PBEsol gives HgAt [Fm-3m] an electronic density of states near the Fermi level (within about 0.2 eV) of 0.601 states/eV per atom and an average Fermi velocity of 7.307 10⁵ m/s.
PBEsol gives Pt₄Ni₅ [I4/m] an electronic density of states near the Fermi level (within about 0.2 eV) of 1.490 states/eV per atom, a DOS spin polarization near EF of -49.76 % and a largest single-site spin moment (m_max) of 0.798 Bohr magnetons.
LDA predicts that MnFeHfGe₂ [I-4m2] has an electronic density of states near the Fermi level (within about 0.2 eV) of 0.653 states/eV per atom, a DOS spin polarization near EF of -33.80 %, a G_VRH of 62.16 GPa, an aggregate Young's modulus Y (VRH) of 167.6 GPa, an elastic stiffness constant C11 of 245.3 GPa and an elastic stiffness constant C12 of 160.2 GPa.
r2SCAN predicts that Heusler Ni₂CuSn (under +4.5% shear between [110] and [001]) has an electronic density of states near the Fermi level (within about 0.2 eV) of 0.519 states/eV per atom, an average Fermi velocity of 6.419 10⁵ m/s, a strain energy per atom of 7.985 meV/atom and a shearing stress (τ) of 4.434 GPa.
r2SCAN gives TaNi₂Al₅ [I4/mmm] an electronic density of states near the Fermi level (within about 0.2 eV) of 0.263 states/eV per atom, a G_VRH of 97.72 GPa, an aggregate Young's modulus Y (VRH) of 242.0 GPa, an elastic stiffness constant C11 of 283.0 GPa, an elastic stiffness constant C12 of 71.40 GPa and an elastic stiffness constant C13 of 108.2 GPa.
rSCAN predicts that V₂MoAl [P4₂/mmc] (-1.5% strain along [110], no Poisson relaxation) has an electronic density of states near the Fermi level (within about 0.2 eV) of 1.313 states/eV per atom.
r2SCAN+rVV10 gives PdGeSe₄ [P2/m] (+3% equibiaxial strain in (100)) an electronic density of states near the Fermi level (within about 0.2 eV) of 0.204 states/eV per atom.
r2SCAN predicts that BaLaS₂Br [P4/nmm] has an electronic density of states near the Fermi level (within about 0.2 eV) of 0.192 states/eV per atom.
rSCAN predicts that MgY2Ag [Amm2] has an electronic density of states near the Fermi level (within about 0.2 eV) of 1.249 states/eV per atom and an average Fermi velocity of 2.473 10⁵ m/s.
HSE06 gives Li₃RhO₄ [I4/mmm] an electronic density of states near the Fermi level (within about 0.2 eV) of 0.078 states/eV per atom, a DOS spin polarization near EF of -5.66 % and a largest single-site spin moment (m_max) of 0.968 Bohr magnetons.
PBEsol+SOC gives MnPtNi₂ [P4/mmm] an electronic density of states near the Fermi level (within about 0.2 eV) of 1.036 states/eV per atom, a largest single-site spin moment (m_max) of 3.247 Bohr magnetons and a largest single-atom μ_orb (magnitude) of 0.073 Bohr magnetons.
PBEsol gives Au₅AgSb [P4/mmm] (-1.5% equibiaxial strain in (100)) an electronic density of states near the Fermi level (within about 0.2 eV) of 0.407 states/eV per atom, a strain energy per atom of 2.386 meV/atom and a mean in-plane stress σ∥ (positive = tensile) of -1.149 GPa.
vdW-DF-cx gives SnTi₂SSe₅ [P3m1] an electronic density of states near the Fermi level (within about 0.2 eV) of 0.224 states/eV per atom.
r2SCAN predicts that LaPtSn2 [P21/m] has an electronic density of states near the Fermi level (within about 0.2 eV) of 0.337 states/eV per atom.
OFR2 gives NbW₂Pt₂Al₄ [C222] (pressure: 4 GPa) (remark: doubtful: the average over energy may be far from the value at the Fermi level itself, and can even change the other way) an electronic density of states near the Fermi level (within about 0.2 eV) of 0.678 states/eV per atom.
rSCAN predicts that BaMgNi₅P₂ [P4/mmm] (uniaxial [110] strain of +1%) has an electronic density of states near the Fermi level (within about 0.2 eV) of 0.620 states/eV per atom.